First-principles data

According to RPBE, silicon dioxide [P41212] (low-cristobalite structure, pulled along [110], all other stress components zero) (remark: the same calculation in r2SCAN missed its lab check; in r2SCAN an instability sets in before the peak; the crystal gives way abruptly) has a tensile σ_ideal (first true-stress peak) of 56.5 GPa.